A disordered solid solution of FeCo0.5Si0.5 (Pm-3m, #221) was studied in r2SCAN meta-GGA, where its formation enthalpy equals -0.12 eV/atom.

Within r2SCAN meta-GGA, a disordered solid solution of Al3.733Y0.267C3 (R-3m, #166) (remark: The semilocal gap was 0.06 eV narrower at other k-points than at the end members' valleys, so the gap is too wide by about that) is found to have a formation enthalpy of -0.17 eV/atom.

Within r2SCAN meta-GGA, a disordered solid solution of Mn0.733Sc0.267Ni (Pm-3m, #221) is found to have a formation enthalpy of -0.31 eV/atom.

Within r2SCAN meta-GGA, Tb2Co2I (P6_3/mmc, #194) is found to have a formation enthalpy of -0.63 eV/atom.

Within r²SCAN+rVV10, a random alloy of In0.933Ru0.067Sb (F-43m) is found to have a formation enthalpy of -0.14 eV/atom.

Within r2SCAN meta-GGA, a disordered solid solution of RhIn0.75Mn0.25 (Pm-3m, #221) is found to have a formation enthalpy of -0.53 eV/atom.

Within r2SCAN meta-GGA, a random alloy of Mg0.233Tb0.767S (Fm-3m) is found to have a formation enthalpy of -2.10 eV/atom.

Within r²SCAN+U+rVV10, W2O3I4 (P2/m, #10) is found to have a formation enthalpy of -1.03 eV/atom.

Within r²SCAN+rVV10, a disordered solid solution of CdZnSe (Cd content 88.6%) (P6_3mc, #186) is found to have a formation enthalpy of -0.73 eV/atom.

Within r2SCAN meta-GGA, smithsonite (ZnCO3) (R-3c, #167) is found to have a formation enthalpy of -1.57 eV/atom. Experiment gives it a formation enthalpy of -194.2 kcal/mol (298 K).

A random alloy of Hf1.5Zr0.5CuSb3 (P-4m2) was studied in r2SCAN meta-GGA, where its formation enthalpy equals -0.43 eV/atom.

Within r²SCAN+rVV10, Ge2TeSe (Pm, #6) is found to have a formation enthalpy of -0.10 eV/atom.

Within r2SCAN meta-GGA, Ba5SrO6 (C2/m, #12) is found to have a formation enthalpy of -2.78 eV/atom.

A disordered solid solution of Zr0.619W0.381S2 (P-3m1, #164) was studied in r²SCAN+rVV10, where its formation enthalpy equals -1.30 eV/atom.

Ni2Sc2O7 (Fd-3m, #227) was studied in r²SCAN+U, where its formation enthalpy equals -2.21 eV/atom.

ZnCr2O4 (Fd-3m, #227) was studied in r²SCAN+U, where its formation enthalpy equals -2.26 eV/atom. In the lab, it shows a formation enthalpy of -1548.1 kJ/mol (298 K).